LDA gives Hf3AuCu2Zn3 [P31m] a D(E) averaged from about 0.4 eV below to about 0.4 eV above E_F of 0.603 states/eV per atom. r²SCAN predicts that HfTi2NbN4 [P4mm, tetragonal] has a D(E) averaged from about 0.4 eV below to about 0.4 eV above E_F of 0.393 states/eV per atom. GGA-PBEsol gives a neutral Pt monovacancy in IrPt2Zn [Cmmm, orthorhombic] (supercell size: 32 atoms) a D(E) averaged from about 0.4 eV below to about 0.4 eV above E_F of 0.747 states/eV per atom. HSEsol predicts that Ti7Ni3 [P6_3mc, hexagonal] has a D(E) averaged from about 0.4 eV below to about 0.4 eV above E_F of 0.857 states/eV per atom. mBEEF gives Te on the I site (5-fold site) in Ba4PoI4 [C2/m, monoclinic] (substituted fraction x = 1/12) a D(E) averaged from about 0.4 eV below to about 0.4 eV above E_F of 0.442 states/eV per atom. MS-PBEl predicts that Nb2V3Rh [P6_3/mmc, hexagonal] has a D(E) averaged from about 0.4 eV below to about 0.4 eV above E_F of 1.020 states/eV per atom. HISS predicts that a neutral Al monovacancy in Ag7Al [P4/mmm, tetragonal] (supercell size: 32 atoms) has a D(E) averaged from about 0.4 eV below to about 0.4 eV above E_F of 0.243 states/eV per atom. GGA-PBEsol gives Ti on the Co site in fluorite-type CoSi2 [Fm-3m, cubic] (substituted fraction x = 1/8) a D(E) averaged from about 0.4 eV below to about 0.4 eV above E_F of 0.307 states/eV per atom. HSE predicts that Ni on the Pt site in Pt2Si3 [P6_3/mmc, hexagonal] (substituted fraction x = 1/16) has a D(E) averaged from about 0.4 eV below to about 0.4 eV above E_F of 0.229 states/eV per atom. GGA-PBEsol gives PbTe3 [P4/mmm, tetragonal] a D(E) averaged from about 0.4 eV below to about 0.4 eV above E_F of 0.446 states/eV per atom. GGA-PBEsol gives a neutral Y monovacancy in YV2Al4 [I4/mmm, tetragonal] (supercell size: 28 atoms) a D(E) averaged from about 0.4 eV below to about 0.4 eV above E_F of 0.760 states/eV per atom. HSE predicts that Ta on the W site in NbW3CN3 [P-6m2, hexagonal] (substituted fraction x = 1/9) has a D(E) averaged from about 0.4 eV below to about 0.4 eV above E_F of 0.266 states/eV per atom. MS0 gives Ni4TeSSe6 [Cm, monoclinic] a D(E) averaged from about 0.4 eV below to about 0.4 eV above E_F of 0.430 states/eV per atom. GGA-PBEsol predicts that a neutral Pt antisite on the Ga site in MnIrPtGa [I-4m2, tetragonal] (supercell size: 32 atoms) has a D(E) averaged from about 0.4 eV below to about 0.4 eV above E_F of 0.415 states/eV per atom, a DOS spin polarization near E_F of 1.30 %, a total magnetic moment per cell of 1.082 Bohr magnetons and a max. atomic spin moment m_s of 3.494 Bohr magnetons. HSE gives a neutral Si antisite on the Sn site (next to 1 C) in Sn2Si4C3Ge3 [Pm, monoclinic] (supercell size: 24 atoms) a D(E) averaged from about 0.4 eV below to about 0.4 eV above E_F of 0.173 states/eV per atom. BEEF-vdW gives a neutral Bi antisite on the Rh site in RhAu2Bi4 [C2/m, monoclinic] (supercell size: 28 atoms) a D(E) averaged from about 0.4 eV below to about 0.4 eV above E_F of 0.486 states/eV per atom. LDA gives a neutral Ca-on-Cd antisite in CaPdCd [Pnma] (24-atom cell) a D(E) averaged from about 0.4 eV below to about 0.4 eV above E_F of 0.428 states/eV per atom. GGA-PBEsol predicts that a neutral O monovacancy (site 3 of 3) in Ruddlesden-Popper Sr3Mn2O7 (supercell size: 48 atoms) (remark: not the ground state) has a D(E) averaged from about 0.4 eV below to about 0.4 eV above E_F of 0.093 states/eV per atom, a DOS spin polarization near E_F of 63.45 %, a total magnetic moment per cell of 25.94 Bohr magnetons and a max. atomic spin moment m_s of 2.765 Bohr magnetons. GAM gives a neutral Pt antisite on the Pd site in FePt4PdP [P4/mmm, tetragonal] (supercell size: 28 atoms) (remark: not the ground state) a D(E) averaged from about 0.4 eV below to about 0.4 eV above E_F of 0.610 states/eV per atom, a DOS spin polarization near E_F of -60.06 %, a total magnetic moment per cell of 18.52 Bohr magnetons and a max. atomic spin moment m_s of 3.524 Bohr magnetons. r²SCAN gives a neutral N monovacancy (site 2 of 4) in In3N2P [P3m1, trigonal] (supercell size: 36 atoms) a D(E) averaged from about 0.4 eV below to about 0.4 eV above E_F of 0.132 states/eV per atom. HISS predicts that a neutral Zn monovacancy (9-fold site) in BaMg6Zn4 [P-6m2, hexagonal] (supercell size: 33 atoms) has a D(E) averaged from about 0.4 eV below to about 0.4 eV above E_F of 0.354 states/eV per atom. r2SCAN+SOC gives Hf6CuZn5 [Immm] a D(E) averaged from about 0.4 eV below to about 0.4 eV above E_F of 0.629 states/eV per atom. GGA-PBEsol predicts that LaYP2 [R-3m, rhombohedral] has a D(E) averaged from about 0.4 eV below to about 0.4 eV above E_F of 0.168 states/eV per atom. vdW-DF3-opt1 predicts that WAl3 [I4/mmm] has a D(E) averaged from about 0.4 eV below to about 0.4 eV above E_F of 0.660 states/eV per atom.